Simulation summary

YSc2In3N6 (space group Cm), neutral scandium vacancy (site 1 of 2), vs. pure elements, 24 atoms/cell | SevenNet-0 (machine-learned potential) | formation energy: 7.0 eV
LiZrRhSn (space group F-43m), neutral antisite lithium on the zirconium sublattice, vs. pure elements, 32 atoms/cell | PBEsol | formation energy: 2.1 eV
Ca3Ru4Ge4 (space group I-43m), neutral antisite germanium on the calcium sublattice, vs. pure elements, 44 atoms/cell | MACE-MPA-0 (machine-learned potential) | formation energy: 1.9 eV
In5As2Sb3 (space group Cm), neutral In-on-Sb antisite (site 1 of 2), 30-atom cell, from the pure elements | LDA (remark: doubtful: it includes the strain energy of another functional's geometry) | formation energy: 1.4 eV
FeIr4ZnGa2 (space group P4/mmm), neutral antisite iron on the iridium sublattice, vs. pure elements, 32 atoms/cell | optPBE-vdW (remark: doubtful: it includes the strain energy of another functional's geometry) | formation energy: 0.3 eV
MgCu3Zn9 (space group P-1), neutral zinc vacancy (12-fold site), vs. pure elements, 26 atoms/cell | vdW-DF-C09 (remark: doubtful: it includes the strain energy of another functional's geometry) | formation energy: 1.2 eV
Zr2Cu2P3 (space group P-1), neutral phosphorus self-interstitial, vs. pure elements, 28 atoms/cell | PBEsol | formation energy: 2.2 eV
YZr3Al8 (space group R3m), neutral zirconium vacancy (next to 12 Al, 3 Y and 1 Zr), vs. pure elements, 36 atoms/cell | PBEsol | formation energy: 2.0 eV